First-principles data

KYC₄ in C2/m was studied in PBE (remark: without LO-TO splitting), where its top optical phonon equals 1863 cm-1.
The (10-10) surface of wurtzite ZnO in P63mc (8.5 Å film) was studied in PBE, where its surface energy equals 0.8 J/m2.